Computed values

With SevenNet-0 (machine-learned potential), we obtain for H(i)⁰ in RbAgSiF6 [P312] (27-atom host supercell, chemical potentials taken from the elemental phases) a formation energy E_f of 0.8 eV.
With HISS+SOC, we obtain for the (010) ordered PbSe0.6Te0.4 surface [Immm] (9.4-Å-thick slab) a computed minimum direct energy gap of 0.414 eV.
With MS-PBEl, we obtain for CaGa4 [P-1] an average DOS within approximately ±0.4 eV of the Fermi level of 0.222 states/eV per atom.
With MACE-MPA-0 (machine-learned potential), we obtain for Lu(Sr) in SrZnF4 [C2/c] (1 in every 4 substituted) an energy of substitution of -0.8 eV.